Calculated properties

We ran DFT (PBEsol) on Ga8P3NAs4 (R3m) (-0.75% biaxial strain in the (0001) plane) and found that its lattice strain Δd/d0 of the (0001) planes is 0.357 %.
When aluminium oxide (R3m) (-3% biaxial strain in the (0001) plane) is calculated with DFT (PBE), the lattice strain Δd/d0 of the (0001) planes is 1.460 %.
When SnPt3SSe7 (P3m1) (+2.4% biaxial strain in the (0001) plane) is calculated with PBE+D3(BJ), the lattice strain Δd/d0 of the (0001) planes is -3.791 %.
When ordered Zr0.8Ti0.2N (R-3m) (+1% biaxial strain in the (0001) plane) is calculated with DFT (PBEsol), the lattice strain Δd/d0 of the (0001) planes is -0.794 %.
When Li2TaNbO6 (R-3) (+2.4% biaxial strain in the (0001) plane) is calculated with DFT (PBEsol), the lattice strain Δd/d0 of the (0001) planes is -1.681 %.
When TiSn3S4Se4 (P3m1) (+0.75% biaxial strain in the (0001) plane) is calculated with PBE+D3(BJ), the lattice strain Δd/d0 of the (0001) planes is -0.596 %.
We ran DFT (PBE) on Ge5SiN8 (R-3m) (-1.5% biaxial strain in the (0001) plane) and found that its lattice strain Δd/d0 of the (0001) planes is 0.439 %.
We ran PBE+D3(BJ) on CdI2-type platinum(IV) oxide (+3.6% biaxial strain in the (0001) plane) and found that its lattice strain Δd/d0 of the (0001) planes is -4.216 %.